DFT results

* ordered ZnS₀.₅Te₀.₅ (P3m1), ε_biax = +2% in the (0001) plane: PBE strain energy per atom 5.722 meV per atom, half-trace of the in-plane stress tensor (compression negative) 2.023 GPa
* zincblende gallium phosphide, under biaxial strain of +2.4% in the (001) plane, other dimensions fixed: GFN1-xTB (tight binding) strain energy per atom 11.87 meV per atom, half-trace of the in-plane stress tensor (compression negative) 3.324 GPa
* L10 AuCu (P4/mmm), +1.5% biaxial strain in the (001) plane: EAM (force field) strain energy per atom 0.922 meV per atom, half-trace of the in-plane stress tensor (compression negative) 0.613 GPa
* fcc copper, under biaxial strain of +2.25% in the (001) plane, other dimensions fixed: MEAM (force field) strain energy per atom 10.43 meV per atom, half-trace of the in-plane stress tensor (compression negative) 5.962 GPa